DFT results

Q: What does r²SCAN+SOC give for orthorhombic Ag$_4$Pd$_2$InSb (Immm) (remark: doubtful: it includes the strain energy of another functional's geometry)?
A: The formation energy is -0.1 eV atom⁻¹.

Task: estimate the DFT-PBEsol result for monoclinic PtNi$_2$Ag$_3$O$_6$ (C2/m).
Answer: formation energy -0.5 eV atom⁻¹

Task: estimate the SCAN+rVV10 result for a neutral aluminum-on-indium antisite ($\mathrm{Al_{In}}$) (site 1 of 3) in orthorhombic In$_3$Ga$_4$AlAs$_8$ (Amm2) (supercell size: 32 atoms, reference: pure elements) (remark: doubtful: it includes the strain energy of another functional's geometry).
Answer: E$_f$ -0.6 eV

Q: What does TM give for tantalum on the hafnium site ($\mathrm{Ta_{Hf}}$) (site 2 of 3) in orthorhombic Hf$_3$TiIn (Cmcm) (16.7% Ta substitution)?
A: The electronic density of states near the Fermi level (within about 0.4 eV) is 0.965 states/eV per atom.